{"formula": "bcc Mo", "xc": "GGA-PBEsol", "bulk modulus [GPa]": 280, "lab value": "bulk modulus 260 GPa (bcc, 293 K, adiabatic)"}